Simulation summary

gas-phase dissociative ionization e⁻ + In(EtCp)Me2 → InMe2⁺ + EtCp + 2 e⁻ by B2GP-PLYP-D3(BJ)//ωB97X-D3(BJ) (remark: not checked against measurements) -> minimum energy thermochemically required for the reaction at 0 K 8.46 eV
dissociative electron ionisation of an isolated PtBr(CO)₂ molecule into Pt(CO)₂⁺, atomic bromine and 2 outgoing electrons by CCSD(T)//ωB97X-D3(BJ) (remark: not checked against measurements) -> minimum energy thermochemically required for the reaction at 0 K 10.59 eV
the gas-phase dissociative ionization e⁻ + ZnMe(NCO) → ZnMe + NCO⁺ + 2 e⁻ by ωB97M-V//ωB97X-D3(BJ) (remark: not checked against measurements) -> minimum energy thermochemically required for the reaction at 0 K 16.27 eV
gas-phase ion-pair formation e⁻ + ZrCpH2 → ZrH2⁺ + Cp⁻ + e⁻ by PBE0-D3(BJ)//ωB97X-D3(BJ) (remark: not checked against measurements) -> minimum energy thermochemically required for the reaction at 0 K 9.89 eV
reaction TaHCl(g) + e⁻ → TaH⁺(g) + Cl⁻(g) + e⁻ by ωB97M-V//ωB97X-D3(BJ) (remark: not checked against measurements; a ground state's spin is unsure) -> minimum energy thermochemically required for the reaction at 0 K 8.46 eV
electron-induced fragmentation of a free Ga(CF₃) molecule into a singly charged gallium cation, neutral CF₃ and 2 outgoing electrons by ωB97M-V//ωB97X-D3(BJ) (remark: not checked against measurements) -> minimum energy thermochemically required for the reaction at 0 K 8.75 eV
gas-phase dissociative electron attachment e⁻ + tBuCl → tBu + Cl⁻, parent molecule: tert-butyl chloride by PBE0-D3(BJ)//ωB97X-D3(BJ) (remark: not checked against measurements) -> minimum energy thermochemically required for the reaction at 0 K -0.06 eV
electron-attachment-induced fragmentation of vapor-phase MnF₄ into MnF₃⁻ and neutral F by CCSD(T)//ωB97X-D3(BJ) (remark: not checked against measurements; a large triples correction) -> minimum energy thermochemically required for the reaction at 0 K -1.28 eV
neutral loss of NH₂ on electron ionization of gaseous AsH(NH₂) (products: AsH⁺ + NH₂ + 2 e⁻) by ωB97M-V//ωB97X-D3(BJ) (remark: not checked against measurements) -> minimum energy thermochemically required for the reaction at 0 K 12.20 eV
neutral loss of SiH₃ on electron ionization of gaseous Si(SiH₃)₃ (products: Si(SiH₃)₂⁺ + SiH₃ + 2 e⁻) by CCSD(T)//ωB97X-D3(BJ) (remark: not checked against measurements) -> minimum energy thermochemically required for the reaction at 0 K 10.53 eV
reaction RuF₂(CO)₂(g) + e⁻ → RuF(CO)₂⁺(g) + F⁻(g) + e⁻ by PBE0-D3(BJ)//ωB97X-D3(BJ) (remark: not checked against measurements; a ground state's spin is unsure) -> minimum energy thermochemically required for the reaction at 0 K 9.19 eV
the gas-phase dissociative ionization e⁻ + SiMe3(OPh) → SiMe2(OPh)⁺ + CH3 + 2 e⁻ by r2SCAN-D4//ωB97X-D3(BJ) (remark: not checked against measurements) -> minimum energy thermochemically required for the reaction at 0 K 9.81 eV